Computed values

ZnBi2F12, oxygen dopant on a fluorine site (site 2 of 6) in a sheet, with 8.33% oxygen by HISS (remark: doubtful) → calculated widest gap in the density of states around EF 5.174 eV
monoclinic CaGeP2O8 (C2/c), bismuth dopant on a germanium site, 1 in every 4 substituted by r2SCAN → substitutional energy 3.59 eV
monoclinic IrNiCu2Ag3 (Cm) by vdW-DF-C09 (remark: doubtful: it includes the strain energy of another functional's geometry) → ΔH_mix relative to IrNiCu5 (Cm) and IrNiAg5 (Cm) 68.90 meV per atom
tetragonal Hf3NbCN2 (I4mm) by HSE06 → average DOS within approximately ±0.2 eV of the Fermi level 0.296 states/eV per atom